Simulation summary

crystal, space group, case, theory, remark, result
Sr2AlNbO6, "Fm-3m, #225", "+3% equibiaxial strain in (001), other strain components zero", PBEsol, -, energy difference ΔE with respect to the unstrained lattice 25.05 meV/atom; mean biaxial stress (tension positive) 10.66 GPa
FePd4Zn, "P4/mmm, #123", shear strain of +3.6% between the [110] and [001] directions, PET-OMat-S (machine-learned potential), not the ground state, energy difference ΔE with respect to the unstrained lattice 4.726 meV/atom; shear stress τ 2.902 GPa